DFT results

Compound  Space group  Method  Result
SrLa2Te4  #63  r²SCAN+rVV10  electric field gradient (EFG) V_zz at strontium nuclei 4.73 ×10²¹ V/m²; asymmetry parameter η of the Sr EFG tensor 0.48; absolute value of eQV_zz/h at the strontium nucleus 34.9 MHz; highest nuclear quadrupole resonance frequency of strontium 5.70 MHz; electric field gradient (EFG) V_zz at lanthanum nuclei -3.96 ×10²¹ V/m²; asymmetry parameter η of the La EFG tensor 0.29
NbRhIrIn  I-4m2  r2SCAN  average net Bader charge per Nb atom 1.41 e; average net Bader charge per Rh atom -0.71 e; average net Bader charge per Ir atom -1.22 e; average net Bader charge per In atom 0.53 e